Simulation summary

Within r2SCAN meta-GGA, the (11-20) face of HgTl6 in R-3, #148 is found to have a surface energy σ of 0.31 J m-2.

ordered Cd0.5Zn0.5Te0.25Se0.75 in C2, #5 was studied in HSEsol, where its magnetic moment equals 0.00 μ_B/atom.

Within r2SCAN meta-GGA, the (211) surface of Ni3RhSi4 in Pmn21 (no spin) is found to have a surface energy σ of 1.88 J m-2.

Within r2SCAN meta-GGA, RbSF5 in Pnma is found to have a r2SCAN electronic dielectric constant of 2.14.

La2MgNiO6 in C2/m was studied in r²SCAN+U, where its magnetic moment equals 0.00 μ_B/atom.

Within ensemble Monte Carlo (on r²SCAN's valleys corrected by HSE06, with an input set by hand), Mg2Al2Se5 in P-3m1, #164 (bands: hse06, direction: fastest, kelvin: 300, field: 100, length: 50, height: 0.59) (remark: with an input chosen by hand) is found to have a peak drift velocity vp of electrons of 1.81 10⁷ cm/s, a field required for 90% of maximum electron velocity of 66 kV/cm, a threshold field Eth for peak electron velocity of 93 kV/cm, a relative decrease in electron velocity between the peak-velocity field and twice that field of 21 %, an electron vd (100 kV/cm) of 1.80 10⁷ cm/s and an average carrier energy for electrons under a 100 kV/cm applied field of 0.267 eV.

spinel CuAl5S8 was studied in r2SCAN meta-GGA, where its shear elastic modulus equals 51 GPa and its E equals 130 GPa.

SrCa2WN4 in Pbca, #61 was studied in r2SCAN meta-GGA, where its magnetic moment equals 0.00 μ_B/atom.

Within r2SCAN meta-GGA, SbO(AsO4) in P212121, #19 is found to have a κph,a (300 K, r2SCAN BTE) of 9.26 W m-1 K-1, a b-axis κl at T = 300 K obtained by solving the BTE with the r²SCAN functional of 3.82 W m-1 K-1, a r2SCAN BTE lattice thermal conductivity along c at 300 K of 5.11 W m-1 K-1, a Λ at κ_cum/κL = 0.5 (r2SCAN phonon BTE, 300 K) of 55.6 nm, a directionally averaged lattice thermal conductivity κl at 300 K for a monoisotopic composition (Peierls–Boltzmann equation, r2SCAN) of 6.09 W m-1 K-1 and a proportion of heat-carrying phonon scattering due to four-phonon interactions in an r2SCAN BTE calculation at 300 K of 11.0 %.

TaGe in Pnma, #62 was studied in DFT (PBEsol), where its ωln equals 9.4 meV, its clean-limit London penetration depth equals 73 nm, its intrinsic coherence length ξ0 equals 22 nm, its relative width of the superconducting gap distribution on the Fermi surface equals 36 % and its λ⟨ω²⟩ equals 206 meV².

CaCu2S2 in P-3m1, #164 was studied in HSE06 hybrid DFT, where its theoretical minimum vertical gap between the valence and conduction bands equals 2.48 eV.

Sc2Mo in P4/nmm, #129 was studied in r2SCAN meta-GGA, where its bulk elastic modulus equals 81 GPa.

LaYTe3 in Cmcm, #63 was studied in r2SCAN meta-GGA, where its lattice thermal conductivity along the most conductive direction at 300 K (BTE, r2SCAN) equals 1.58 W m-1 K-1 and its relative increase in r²SCAN κ_lat at T = 300 K on removing phonon-isotope scattering equals 0.77 %.

Within HSE06 hybrid DFT, Y4In2O in P21/m, #11 (remark: without scattering by electrons; metallic, and in good metals electrons carry most of the heat; the lattice part leaves out scattering by electrons, so may be too high) is found to have a lattice thermal conductivity along the a axis at 300 K from the Boltzmann transport equation with HSE06 of 2.16 W m-1 K-1, a phononic thermal conductivity κph parallel to the crystallographic b axis at 300 K from the BTE at the HSE06 level of 1.90 W m-1 K-1, a phonon thermal conductivity along c at 300 K from Boltzmann transport calculations with the HSE06 hybrid functional of 2.65 W m-1 K-1, an average lattice thermal conductivity without isotope scattering at 300 K from the Boltzmann transport equation using HSE06 of 2.21 W m-1 K-1 and a largest eigenvalue of the κl tensor at 300 K (HSE06 + BTE) of 2.65 W m-1 K-1.

Within r2SCAN meta-GGA, the (100) face of calcium-ferrite-type CaGa2O4 is found to have an IP of 4.36 eV.

The (100) face of Nd2Rh3Al9 in Cmcm, #63 was studied in r2SCAN meta-GGA, where its surface energy σ equals 1.58 J m-2.